[HSE06] monoclinic Ga1 In1 O4 Zn1 (space group P2/m, #10), iron substitutional on gallium (FeGa), Ga and Zn ordered in rows, charge 0, spin 5/2, about Cs symmetry, nucleus: O with 1 Ga at 1.88 Å, 1 Fe at 1.92 Å and 1 Zn at 1.99 Å, 1.92 Å from the atom with the most spin, mean of 2 alike: local p-channel spin population (PAW-sphere projection) = 0.111 electrons
[r²SCAN+rVV10] hydrogenated amorphous silicon nitride (SiN:H) with 20% H (modelled as Si44N62H26), reaction Si-H + NH3 → Si-NH2 + H2 of one molecule with one Si-H bond, at one 1.48 Å bond picked as typical, with the attacked Si bonded to H at 1.48, N at 1.73, N at 1.74 and N at 1.81 Å, and the leaving H to 1 Si (remark: barely checked against measurements; the glass is a bond-switching model; probably about 0.2 eV too low, to judge by coupled cluster on molecules; includes a lasting rearrangement of the glass): barrier height ΔE‡ relative to the infinitely separated molecule and glass = 1.78 eV
[ωB97M-V/SMD//B3LYP-D4 with 12 explicit outer waters plus a DLPNO-CCSD(T) correction found without them] reaction [Si(C2O4)2(H2O)2](aq) ⇌ [Si(C2O4)2(OH)(H2O)]⁻(aq) + H⁺(aq), ligand, in any protonation state: oxalate (remark: the same calculation in ωB97M-V/SMD missed its lab check; the method's mean absolute error on like measurements is 1.9 log units): pK_a at 25 °C = 3.0
[PBEsol] Ca/Ti co-substituted wurtzite Al0.67Sc0.33N with cation-site fractions of 2.08% Ca and 2.08% Ti, zero stress, one Al30Sc16TiCaN48 special quasirandom structure (SQS): longitudinal bulk acoustic wave velocity along the c axis, open circuit = 8.30 km s⁻¹
[HSE06] orthorhombic PtSi, r2SCAN-optimized geometry with lattice parameters b < a < c (remark: the lattice has imaginary phonons at 295 K in one or more functionals): specific Sharvin conductance, (111) plane = 0.455 ×10¹⁵ S/m²
[RPBE-D3//r²SCAN+rVV10] HF adsorbed on bare β-Si3N4(0001), coverage 0.67 per nm², reacted: split into F (on Si) and H (on N), 1 F-H bond opened (remark: not checked against measurements; the surface is metastable, as it has a lower form): energy change on reactive adsorption of the gas-phase molecule (negative if exothermic) = -3.71 eV
[PBEsol ΔSCF on HSE06 geometries] nitrided SiO2 layer on (001)-oriented Si, Si atom (bonded to 1 H at 1.50 Å, 1 N at 1.75 Å and 2 Si at 2.33 to 2.35 Å; bonded to the added H; 1.3 Å into the Si from the interface) at a regular Si-Si bond with added H (charge -1; 1.2 Å into the Si from the interface) in a stack (remark: atoms' shifts narrowly missed their lab check; one small model of the interface; atoms move off their sites; the frozen core made Si's shifts 12% too large in test molecules): EB(Si 2p, with defect) − EB(Si 2p, same atom without defect) = -0.42 eV, Si 2p core-level shift in the initial-state approximation, with respect to the same atom in the absence of the defect = -0.67 eV, final-state component of the Si 2p CLS vs. the same atom in the defect-free cell = 0.25 eV
[r²SCAN+rVV10] polar orthorhombic (Pca21) HfO2 with La on 6.25% of the cation sites and compensating vacancies on 1.56% of the O sites, (111) film with εxx = εyy = -2% in the film plane, one quasirandom Hf30La2O63 supercell, monodomain, index 1 for the long axis, index 3 for the polarization direction relative to fluorite (remark: not checked against measurements): piezoelectric coefficient e33 = -1.85 C/m2, piezoelectric coefficient e31 = -1.25 C/m2, piezoelectric coefficient e32 = -1.71 C/m2, piezoelectric coefficient e15 = -0.42 C/m2, piezoelectric coefficient e24 = 0.63 C/m2
[ωB97M-V//ωB97X-D3(BJ)] the gas-phase ion-pair formation e⁻ + LiCl → Li⁺ + Cl⁻ + e⁻ (remark: not checked against measurements): reaction threshold energy from thermochemistry at 0 K = 6.60 eV
[LAK ΔSCF on r²SCAN geometries] amorphous In-Ga-Zn-O (In:Ga:Zn = 1:1:2), In atom (neighbours O at 2.15, 2.20, 2.20, 2.21, 2.22 and 2.54 Å; nearest metal Zn at 3.08 Å), defect-free, melt-quenched sample 6 (remark: not checked against measurements; a learned potential made the glass): In 3d XPS binding energy shift vs. the mean over In atoms in the defect-free film = 0.17 eV
[transition-state theory on rev-vdW-DF2//r²SCAN+rVV10] bare Co(0001), H2 adsorbed, 0.84 nm² cell, gas at 10 Pa (remark: this method missed its lab check on desorption): common logarithm of the fraction of sites occupied by the intact molecule at equilibrium at 250 °C, disregarding reactions = -6.9
[HSE06] Si2N2O (space group Cmc21), Ti on Si's site, charge -2, spin 1, about C1 symmetry, nucleus: Si with 3 N at 1.64 to 1.75 Å and 1 O at 1.65 Å, 3.13 Å from the atom with the most spin (remark: this charge is never the stable one; the ground state is unsure): spin density integrated over the atom's Voronoi cell = 0.016 electrons, local s-channel spin population (PAW-sphere projection) = 0.003 electrons, local p-channel spin population (PAW-sphere projection) = 0.005 electrons, d-projected spin magnetization within the atom's PAW sphere = 0.003 electrons
[r²SCAN on HSE06 geometries] wurtzite AlN (space group P63mc), O on N's site next to a vacancy of Al, charge +1, spin 3/2, about Cs symmetry, nucleus: Al with 4 N at 1.87 to 1.88 Å, 1.88 Å from the atom with the most spin, mean of 2 alike, the lower in isotropic coupling's size of 2 such (remark: a state with opposed spins is lower; the ground state is unsure; the isotropic part lacks core polarization): isotropic ²⁷Al HFCC = -9.70 MHz, ²⁷Al dipolar hyperfine coupling b (A∥ = a_iso + 2b) = 0.29 MHz
[rev-vdW-DF2] layer of adsorbed CH3O on Si/Ti-terminated C54-phase TiSi2(131) (lattice parameters a < b < c), supercell area of 1.11 nm² (remark: not checked against measurements): Ē_f per adsorbate (θ = 0.9 nm⁻², zero of energy: CH4(g), H2O(g), H2(g)) = -0.66 eV, Ē_f per adsorbate (θ = 2.7 nm⁻², zero of energy: CH4(g), H2O(g), H2(g)) = -0.67 eV, Ē_f per adsorbate (θ = 5.4 nm⁻², zero of energy: CH4(g), H2O(g), H2(g)) = -0.32 eV, Ē_f per adsorbate (θ = 6.3 nm⁻², zero of energy: CH4(g), H2O(g), H2(g)) = -0.21 eV, Ē_f per adsorbate (θ = 9.0 nm⁻², zero of energy: CH4(g), H2O(g), H2(g)) = 0.01 eV, Ē_f per adsorbate (θ = 10.0 nm⁻², zero of energy: CH4(g), H2O(g), H2(g)) = 0.19 eV
[r²SCAN+rVV10] Ti cluster with 4 atoms on Mo(110), energetically preferred 3D or upright adsorption geometry: smallest Ti-Ti separation within the cluster = 2.74 Å, shortest distance to a surface Mo atom = 2.56 Å, total Bader charge of the cluster = 1.97 e, cluster net spin magnetic moment from Hirshfeld analysis = 4.4 μB, energy to detach the cluster from the support with its shape held frozen (positive if bound) = 11.45 eV
[rev-vdW-DF2//r²SCAN+rVV10] fluorinated β-Ga2O3(010), with 11.6 F per nm², reaction GaH* + 2 F* → Ga vacancy + GaHF2(g) at a top Ga atom (originally bonded to 3 F and 2 O), 1.37 nm² cell (remark: not checked against measurements; a state may be metastable; the surface is metastable, as it has a lower form): E_des of the etch product = 3.64 eV